Computed values

Within r²SCAN+SOC, the (010) surface of LaPd8In2 (P-1) (6.2 Å film) is found to have an E_vac − E_F of 4.58 eV.